fluorinated (-111) surface of monoclinic HfO2 with 18.3 F atoms per nm², top Hf atom (originally bonded to 6 F; already out on the surface, 6.3 Å from its lattice site) carrying 1 OiPr (the surface has 1 F fewer), on a reconstructed surface, cell area 1.31 nm² / r2SCAN+rVV10 (remark: a state may be metastable; the surface has many rebuilt forms, and lower ones may exist; the surface is metastable, as it has a lower form) / Bader atomic charge of Hf 2.78 e / Σq_Bader over the ligands -0.51 e / outward atomic displacement of Hf -1.23 Å / shortest hafnium–surface bond length 2.09 Å / residual coordination number of the Hf atom to the surface 4